Computed values

When [Mn(C$_2$H$_3$O$_2$)(OH)(H$_2$O)$_4$] dissolved in water (octahedral, sextet, ligand bound by 1 carboxyl O; ligand, in any protonation state: acetate) is calculated with B3LYP-D4/C-PCM with 12 explicit outer waters, the mean bond length from Mn to the ligand's carboxyl O is 2.206 Å, the mean bond length from Mn to hydroxide is 2.118 Å, the mean bond length from Mn to water is 2.256 Å, the number of hydrogen bonds donated to the outer waters is 7 and the number of hydrogen bonds accepted from the outer waters is 7.